Compound & Symmetry & Method & Heat of formation [eV/atom] \\
\hline
BaAcMgTaO6 & I-4 & r2SCAN meta-GGA & -3.39 \\
ytterbium monoxide (YbO) & Fm-3m & HSE06 hybrid DFT & -2.84 \\
KMn$_{3}$O$_{6}$ & Cm & r2SCAN meta-GGA & -2.01 \\
rubidium germanium bromide (RbGeBr$_{3}$) & Ama2 & r2SCAN+rVV10 & -1.18 \\
cesium platinide (Cs$_{2}$Pt) & P6$_{3}$/mmc & r2SCAN meta-GGA & -0.09 \\
La$_{3}$BiO$_{2}$S$_{4}$ & P4/nmm & r2SCANh & -2.45 \\
SmRh$_{2}$Si$_{2}$ & I4/mmm & DFT (PBE) & -1.10 \\
CdMn$_{3}$O$_{6}$ & R3 & r2SCAN+U & -1.83 \\
neodymium orthoantimonate (NdSbO$_{4}$) & P2$_{1}$/c & r2SCAN+rVV10 & -2.62 \\
Na2ZnGeO4 & Pc & DFT (PBE) & -1.71 \\
ScCo6Ge6 & P6/mmm & r2SCAN meta-GGA & -0.21 \\
U5IrBi3 & P63/mcm & DFT (PBE) & -0.02 \\
CdVO$_{3}$ & Pnma & r2SCAN meta-GGA & -2.13 \\
Ag$_{2}$S$_{4}$O$_{13}$ & P1 & r2SCAN+rVV10 & -1.13 \\
BaFeF4 & Cmc21 & r2SCAN meta-GGA & -3.29 \\
benitoite-type KZnP$_{3}$O$_{9}$ & - & r2SCAN0 & -2.38 \\